Calculations on a freestanding HfO$_{2}$ membrane with (111) faces and 6 cation layers, derived from the polar oIII polymorph (Pca2_1) (polar axis along c, 1×2 supercell (90 Å²) with 2 OH⁻ adsorbed on the positive surface and 2 H⁺ on the negative surface, 2 Al substituting for Hf and 1 oxygen vacancy, dopants in the outermost cation layer of the positive polar surface) with r²SCAN+rVV10 (remark: this method missed its lab check; includes a lasting rearrangement of the host) yield a segregation energy relative to the film center (negative = favorable) of -1.350 eV per Al.